When monoclinic HgCd$_{2}$BeMg$_{2}$S$_{6}$ [Pm] is calculated with SCAN, the formation enthalpy is -1.01 eV/atom.
When trigonal Al$_{3}$Ga$_{3}$In$_{2}$As$_{8}$ [P3m1] (P3m1 ordering, 20% unlike pairs) is calculated with hybrid DFT (HSE06), the formation enthalpy is -0.48 eV/atom.
When MoAg7 [I4/mmm] is calculated with MACE-MPA-0 (machine-learned potential) (remark: not the ground state), the formation enthalpy is 0.35 eV/atom.
Measurements on SiO2 (alpha, P3121) find a formation enthalpy of -910.94 kJ/mol (298 K). When fluorite-type SiO$_{2}$ is calculated with r²SCAN+D3(BJ) (remark: doubtful: it includes the strain energy of another functional's geometry), the formation enthalpy is -1.67 eV/atom.
We ran OFR2 on hexagonal AlAuV$_{4}$B$_{2}$ [P$\bar{6}$m2] and found that its formation enthalpy is -0.30 eV/atom.
We ran BEEF-vdW on orthorhombic In$_{2}$Rh [Pnma] and found that its formation enthalpy is -0.29 eV/atom.
When rhombohedral Zn$_{5}$Be$_{2}$Se$_{2}$Te$_{5}$ [R3m] is calculated with DFT (PBEsol), the formation enthalpy is -0.42 eV/atom.
We ran DFT (PBEsol) on tetragonal Be$_{4}$CsSb$_{3}$ [P4/mmm] and found that its formation enthalpy is 0.06 eV/atom.